First-principles data

Cu2SnSe2Br2 in R-3m was studied in r2SCAN meta-GGA, where its calculated least direct gap equals 0.28 eV.